Si₄TiV₂W (Pmm2) (under biaxial strain of -2.25% in the (100) plane) was studied in RPBE, where its density of states within about 0.2 eV of the Fermi level equals 0.487 states/eV per atom.
Within BLYP, a sheet of S₂Ta is found to have a density of states within about 0.2 eV of the Fermi level of 0.806 states/eV per atom.
Sr2CrSnO6 (Fm-3m) was studied in r2SCAN+rVV10, where its density of states within about 0.2 eV of the Fermi level equals 0.426 states/eV per atom, its spin polarisation near the Fermi level equals 100 % and its largest spin moment on one atom equals 2.085 μB.
Within rVV10, OsIrTe4 (P2/m) is found to have a density of states within about 0.2 eV of the Fermi level of 0.879 states/eV per atom.
Within PBEsol, PbCdSeTe (Amm2) (at 2 GPa) is found to have a density of states within about 0.2 eV of the Fermi level of 0.127 states/eV per atom.
Within LDA, GeSe₂Zn (P4mm) (6 GPa) is found to have a density of states within about 0.2 eV of the Fermi level of 0.408 states/eV per atom and a mean Fermi velocity of 5.395 10⁵ m/s.
Within r2SCAN, Zr2Ti3N5 (C2/m) (+3% uniaxial strain along [001], other dimensions held) is found to have a density of states within about 0.2 eV of the Fermi level of 0.413 states/eV per atom, an energy relative to the unstrained cell of 12.59 meV/atom and a uniaxial stress, positive in tension of 12.96 GPa.
CaS₄Sn₂Zn (P4mm) (2 GPa) was studied in r2SCAN+rVV10, where its density of states within about 0.2 eV of the Fermi level equals 0.148 states/eV per atom.
Li₂Y (Fd3̄m) was studied in r2SCAN, where its density of states within about 0.2 eV of the Fermi level equals 0.874 states/eV per atom.
Within PBEsol, zinc-blende BiGa (F4̄3m) (+0.8% [001] uniaxial strain) (remark: doubtful: the k-mesh, or the interpolation on it, may be too coarse) is found to have a density of states within about 0.2 eV of the Fermi level of 0.110 states/eV per atom.
Within r2SCAN, Ba2TiNbO6 (P4/mmm) (+2% biaxial strain in the (001) plane, other dimensions held) is found to have a density of states within about 0.2 eV of the Fermi level of 0.233 states/eV per atom.
Nb₂Ru₃ (R3̄m) was studied in RPBE, where its density of states within about 0.2 eV of the Fermi level equals 1.185 states/eV per atom.